CsMnSb in P4/nmm, tetragonal; DFT (LDA); volume: 29.8 Å³ per atom